With EAM (force field), we obtain for C15 ZrCo2 (Fd-3m) (+0.5% biaxial strain in the (001) plane) (remark: without LO-TO splitting) a highest-frequency Γ mode without LO–TO splitting of 376 1/cm.